Computed values

## monoclinic BaB2S4 [Cc, no. 9], neutral B antisite on the S site (site 1 of 4), 28 atoms per supercell
PBE results
net spin magnetization integrated over the cell: 1 Bohr magnetons
largest atomic spin magnetic moment: 0.105 Bohr magnetons

## orthorhombic ditantalum pentoxide (Ta2O5) [Cmmm, no. 65], substitutional N impurity at the O site (site 3 of 3), site fraction 1/20
PBE results
net spin magnetization integrated over the cell: 1 Bohr magnetons
largest atomic spin magnetic moment: 0.506 Bohr magnetons

## rhombohedral ordered Ga0.5Al1.5O3 [R-3, no. 148], substitutional Ge impurity at the Ga site, site fraction 1/4
PBE+D3 results
net spin magnetization integrated over the cell: 0.929 Bohr magnetons
largest atomic spin magnetic moment: 0.289 Bohr magnetons

## KLaO2 [R-3m], Ba substituting for La, 1 in 7
BLYP results
net spin magnetization integrated over the cell: 1 Bohr magnetons
largest atomic spin magnetic moment: 0.127 Bohr magnetons